Task: estimate the r2SCAN+rVV10 result for amorphous InGaZnO4 with 6.0 HCl nm⁻² adsorbed on the clean surface (1.16 nm² supercell) (remark: a rebuilt layer, which a real surface needn't reach; from a provisional projection; one patch of a glass that a learned potential made).
Answer: mean Cl-Ga ICOHP for added Cl bonded to 1 Ga -6.81 eV and mean ICOBI per Cl–Ga bond, added Cl with 1 Ga neighbors 0.85